Calculated properties

r2SCAN+rVV10 predicts that CaPb₃Se₄ (Cmmm) has a bulk modulus of 54 GPa.
r2SCAN meta-GGA gives SnV₆O₁₂ (R3̄) a bulk modulus of 222 GPa.
r2SCAN meta-GGA gives Ba₂YTi₃O₈ (P4/mmm) a bulk modulus of 159 GPa.
r2SCAN+rVV10 gives CuIn₃Al₈Sb₁₂ (P1) a bulk modulus of 54 GPa.
r2SCAN+rVV10 predicts that Rb₂SrBr₄ (Pbam) has a bulk modulus of 17 GPa.
r2SCAN meta-GGA predicts that La₄Ge₂Sb (I4̄2d) has a bulk modulus of 52 GPa.
r2SCAN meta-GGA gives NiAuBi₃ (P2₁/m) a bulk modulus of 52 GPa.
r2SCAN meta-GGA predicts that AgSi₂₆C₂₇ (F4̄3m) has a bulk modulus of 222 GPa.
r2SCAN meta-GGA predicts that TiCrAs (P6̄2m) has a bulk modulus of 118 GPa.
r2SCAN+U predicts that Ni₅MnO₄(BO₃)₂ (Pnma) has a bulk modulus of 190 GPa.
r2SCAN+rVV10 predicts that ordered DySe₀.₅S₀.₅ (R3m) has a bulk modulus of 97 GPa.
r2SCAN meta-GGA predicts that Sm₃GaC (Pm3̄m) has a bulk modulus of 73 GPa.